Simulation summary

Q: What does r2SCAN give for As2 Ca1 Co1 Mn1 (Cm)?
A: The stiffness matrix element C46 is -2.4 GPa.

Q: What does r2SCAN+U give for F3 In1 Mn1 (Pm-3m)?
A: The B/G ratio is 2.79, the longitudinal wave speed cL is 4.69 km/s, the transverse speed of sound is 2.31 km/s, the mean acoustic wave velocity is 2.59 km/s, the Debye temp. is 311 K and the κL,min is 0.84 W/m-K.